Computed values

We ran r2SCAN+rVV10 on BaCl2 (100) [Pnma] deposited on NaTmS2 (0001) [R-3m] and found that its work per unit area to separate the interface into two free surfaces is 0.36 J/m², its shortest interatomic distance across the interface is 2.66 Å and its interface dipole barrier is 2.05 eV.

When the a-HfO2/crystalline Zr3NbN4 interface, with 7 O/nm² at the interface is calculated with r2SCAN with HSE06 band edges (remark: a learned potential made the glass; doubtful), the hole injection barrier is 3.273 eV.

We ran a dielectric-dependent hybrid + spin-orbit coupling on β-AlGaO3/β-Al1.25In0.5Ga0.25O3 on β-Ga2O3(001) and found that its CBO (β-Al1.25In0.5Ga0.25O3 relative to β-AlGaO3) is -0.444 eV, its computed bandgap of β-AlGaO3 is 6.044 eV and its computed bandgap of β-Al1.25In0.5Ga0.25O3 is 5.597 eV.

We ran r2SCAN+rVV10 on ZnS (110) [F-43m] deposited on MgPdF6 (01-12) [R-3] and found that its work per unit area to separate the interface into two free surfaces is 0.56 J/m², its shortest interatomic distance across the interface is 2.03 Å and its interface dipole barrier is -1.16 eV.

When P6/mmm YSi2(11-20) on P212121 Rb2S5(001) is calculated with r2SCAN+rVV10 (remark: this method failed a lab check: work of separation), the work per unit area to separate the interface into two free surfaces is 0.81 J/m².

We ran r2SCAN on the a-ZrO2/CoIn interface (remark: a learned potential made the glass) and found that its work function Φ of the detached electrode is 4.137 eV and its unrelaxed work of adhesion is 0.434 J/m².

We ran r2SCAN on the IrGa–Si (100) interface and found that its interfacial energy is -0.19 J/m².

We ran r2SCAN+rVV10 on Cu(001) on Sc2O3(110) (bixbyite structure) (remark: this method failed a lab check: a work of adhesion's change between two substrates) and found that its reversible work per unit area to separate the interface into two free surfaces is 1.10 J/m², its work of adhesion (capped at twice the metal surface energy) is 1.10 J/m² and its angle of contact is 117 degrees.

When SnSe (010) [Cmcm] deposited on TiNiSn (100) [F-43m] is calculated with r2SCAN+rVV10, the work per unit area to separate the interface into two free surfaces is 1.40 J/m², the shortest interatomic distance across the interface is 2.38 Å and the interface dipole barrier is -0.04 eV.

When an a-Ga0.8Al0.2O0.91N0.39/4H-SiC gate stack is calculated with r2SCAN (remark: a learned potential made the glass), the mass density of the insulator is 4.680 g/cm3 and the insulator's high-frequency relative permittivity ε∞ is 3.834.

When Fm-3m Rh(110) on R3c BiFeO3(11-20) is calculated with r2SCAN+rVV10 with HSE06 band edges (remark: this method failed a lab check: a barrier's change between two metals on one substrate), the electron injection barrier is 2.13 eV and the hole injection barrier is 1.25 eV.

We ran r2SCAN with HSE06 band edges on Zr2Cu on Ge(001) (remark: this method failed its lab check) and found that its electron injection barrier is 0.56 eV and its hole injection barrier is 0.09 eV.

When the a-ZrO2/crystalline Cr3Ag interface is calculated with r2SCAN (remark: a learned potential made the glass), the work function Φ of the detached electrode is 4.272 eV and the unrelaxed work of adhesion is 2.537 J/m².

We ran r2SCAN+rVV10 on Ti8C5 (01-12) [R-3m] deposited on CdSnAs2 (100) [I-42d] and found that its shortest interatomic distance across the interface is 2.40 Å and its interface dipole barrier is -0.62 eV.

When Ag2O3 (010) [Fdd2] deposited on LiI (110) [Fm-3m] is calculated with r2SCAN+rVV10 with HSE06 band edges, the VBO (Ag2O3 relative to LiI) is -0.54 eV and the CBO (Ag2O3 relative to LiI) is -3.80 eV.

We ran r2SCAN+rVV10 with HSE06 band edges on a NbSe2 contact to ML MoTe2 (remark: this method failed a lab check: a barrier's change between two contacts, against spectra) and found that its electron injection barrier is 1.36 eV and its hole injection barrier is 0.016 eV.